First-principles data

crystal  case  theory  remark  result
amorphous SiO2 with 4.1 Si-CH3 per nm²  C atom (in a molecule with no bond to the surface; bonded to N and 2 C; C-N 1.38 Å, C-C 1.40 to 1.41 Å) of intact adsorbed benzotriazole, coverage 0.69 per nm²  r2SCAN ΔSCF on r2SCAN+rVV10 geometries  not checked against measurements; one small patch, and a learned potential made the glass  core-level C 1s binding-energy shift (relative to C bonded to N and 2 C in gaseous benzotriazole, 1.38, 1.40 and 1.41 Å from its heavy neighbours) -1.20 eV; initial-state part of the C 1s shift (relative to C bonded to N and 2 C in gaseous benzotriazole, 1.38, 1.40 and 1.41 Å from its heavy neighbours) -0.34 eV; final-state (screening) part of the C 1s shift (relative to C bonded to N and 2 C in gaseous benzotriazole, 1.38, 1.40 and 1.41 Å from its heavy neighbours) -0.86 eV
pristine CoSi2(111) terminated by a complete Si–Co–Si triple layer  F atom (in BF2; bonded to B; one of 2 alike) of reacted BF3 (split into BF2 (on Co) and F (on Si)), coverage = 0.91/nm2  r2SCAN ΔSCF on r2SCAN+rVV10 geometries  not checked against measurements; other products may be lower  F 1s binding energy plus the adsorbate-free surface's work function minus the 1s binding energy of F bonded to B in gaseous BF3 -4.07 eV; F 1s CLS in the initial-state approximation, relative to F bonded to B in gas-phase BF3, after addition of the adsorbate-free slab's work function -0.67 eV; final-state component ΔE_final of the F 1s shift from F bonded to B in BF3 gas, after addition of the work function of the surface without adsorbate -3.40 eV